solid C12H24B3N3 (SMILES C1CCN2B(C1)N1CCCCB1N1CCCCB21), molecular solid, space group C2/c, 4 f.u. per primitive cell, ordered approximation to the disordered crystal
functional: r²SCAN+rVV10//rev-vdW-DF2
remark: the same calculation in rev-vdW-DF2 missed its lab check on differences between like compounds
static sublimation energy (no vibrations): 124.4 kJ/mol
sublimation enthalpy at 298 K (estimated as the static energy minus 2RT): 119.5 kJ/mol

the sublimation In2(C12H27O4Si)2(Me)4(s) → In2(C12H27O4Si)2(Me)4(g) (C12H27O4Si has SMILES CC(C)(C)O[Si]([O-])(OC(C)(C)C)OC(C)(C)C), molecular crystal, space group Pnn2, 2 formula units per primitive cell, hypothetical packing copied from the Al analogue
functional: rev-vdW-DF2
remark: this method missed its lab check on differences between like compounds; the real compound may be bridged, and far less volatile; this functional's sublimation energies depend on the pseudopotentials
static sublimation energy (no vibrations): 163.0 kJ/mol
sublimation enthalpy at 298 K (estimated as the static energy minus 2RT): 158.0 kJ/mol
energy to separate the crystal into unrelaxed molecules: 170.1 kJ/mol
energy change of a free molecule on relaxing from its shape in the crystal: -7.1 kJ/mol

solid Ba(C11H14F6NO3)2 (C11H14F6NO3 has SMILES CCOCCOCCN=C(C=C([O-])C(F)(F)F)C(F)(F)F), molecular solid, space group P21, 4 formula units in the primitive cell
functional: rev-vdW-DF2
remark: this method missed its lab check on differences between like compounds; this functional's sublimation energies depend on the pseudopotentials
static sublimation energy (no vibrations): 187.3 kJ/mol
sublimation enthalpy at 298 K (estimated as the static energy minus 2RT): 182.3 kJ/mol
energy to separate the crystal into unrelaxed molecules: 205.9 kJ/mol
energy change of a free molecule on relaxing from its shape in the crystal: -18.6 kJ/mol

solid Dy(C5Me5)2(C5HMe4) (C5HMe4 has SMILES Cc1c(C)c(C)[cH-]c1C), P-1 phase, molecular solid, 4 formula units in each primitive cell
functional: r²SCAN+rVV10//rev-vdW-DF2
remark: the same calculation in rev-vdW-DF2 missed its lab check on differences between like compounds
static sublimation energy (no vibrations): 166.3 kJ/mol
sublimation enthalpy at 298 K (estimated as the static energy minus 2RT): 161.4 kJ/mol

solid Ti(C6H6NO)2(OtBu)2 (C6H6NO has SMILES [O-]Cc1ccccn1), P21/c phase, molecular solid, 8 formula units in each primitive cell
functional: r²SCAN+rVV10//rev-vdW-DF2
remark: the same calculation in rev-vdW-DF2 missed its lab check on differences between like compounds
static sublimation energy (no vibrations): 156.2 kJ/mol
sublimation enthalpy at 298 K (estimated as the static energy minus 2RT): 151.2 kJ/mol

crystalline Fe(C₁₁H₁₆N)₂, molecular solid, space group P21212, 2 formula units in the primitive cell
functional: PBE0-D4//rev-vdW-DF2
remark: the same calculation in rev-vdW-DF2 missed its lab check on differences between like compounds
static sublimation energy (no vibrations): 110.6 kJ/mol
sublimation enthalpy at 298 K: 107.2 kJ/mol
D4 dispersion part of the static sublimation energy: 130.5 kJ/mol

sublimation In2(C4H7O3)2(Me)4(s) → In2(C4H7O3)2(Me)4(g) (C4H7O3 has SMILES COC(=O)C(C)[O-]), molecular crystal, space group P1, 1 formula unit per primitive cell
functional: r²SCAN-D4//rev-vdW-DF2
remark: the same calculation in rev-vdW-DF2 missed its lab check on differences between like compounds
static sublimation energy (no vibrations): 115.0 kJ/mol
sublimation enthalpy at 298 K: 110.4 kJ/mol
D4 dispersion part of the static sublimation energy: 70.6 kJ/mol

solid Mn(C13H19)(CO)2 (C13H19 has SMILES C=CCCc1c(C)c(C)c(C)[c-]1C), hypothetical molecular crystal isostructural with its rhenium counterpart, space group P21/c, 4 formula units per primitive cell
functional: rev-vdW-DF2
remark: this method missed its lab check on differences between like compounds; this functional's sublimation energies depend on the pseudopotentials
static sublimation energy (no vibrations): 110.8 kJ/mol
sublimation enthalpy at 298 K (estimated as the static energy minus 2RT): 105.8 kJ/mol
energy to separate the crystal into unrelaxed molecules: 113.0 kJ/mol
energy change of a free molecule on relaxing from its shape in the crystal: -2.3 kJ/mol

the sublimation Al2(C7H16NO)2(tBu)4(s) → Al2(C7H16NO)2(tBu)4(g) (C7H16NO has SMILES CC(C)(C)NCCC[O-]), molecular crystal, space group C2/c, 4 formula units per primitive cell, hypothetical packing copied from the Ga analogue, an ordered model of a disordered crystal
functional: rev-vdW-DF2
remark: this method missed its lab check on differences between like compounds; this functional's sublimation energies depend on the pseudopotentials
static sublimation energy (no vibrations): 188.2 kJ/mol
sublimation enthalpy at 298 K (estimated as the static energy minus 2RT): 183.3 kJ/mol
energy to separate the crystal into unrelaxed molecules: 205.1 kJ/mol
energy change of a free molecule on relaxing from its shape in the crystal: -16.9 kJ/mol

solid Al(CNtBu)(tBu)3, P21/c phase, molecular solid, 8 formula units in each primitive cell
functional: PBE0-D4//rev-vdW-DF2
remark: the same calculation in rev-vdW-DF2 missed its lab check on differences between like compounds
static sublimation energy (no vibrations): 96.8 kJ/mol
sublimation enthalpy at 298 K (estimated as the static energy minus 2RT): 91.8 kJ/mol
D4 dispersion part of the static sublimation energy: 100.3 kJ/mol

sublimation In2(C7H16NO2)2(Me)4(s) → In2(C7H16NO2)2(Me)4(g) (C7H16NO2 has SMILES COCCNCC(C)(C)[O-]), hypothetical molecular crystal isostructural with its aluminum counterpart, space group P-1, 2 formula units per primitive cell
functional: r²SCAN-D4//rev-vdW-DF2
remark: the same calculation in rev-vdW-DF2 missed its lab check on differences between like compounds
static sublimation energy (no vibrations): 135.7 kJ/mol
sublimation enthalpy at 298 K (estimated as the static energy minus 2RT): 130.7 kJ/mol
D4 dispersion part of the static sublimation energy: 90.2 kJ/mol

the sublimation 1/2 Yb2(C5H5)4(NH2)2(s) → YbC10H12N(g), molecular crystal, space group I222
functional: PBE0-D4//rev-vdW-DF2
remark: the same calculation in rev-vdW-DF2 missed its lab check on differences between like compounds
static sublimation energy (no vibrations): 202.1 kJ/mol
sublimation enthalpy at 298 K: 193.8 kJ/mol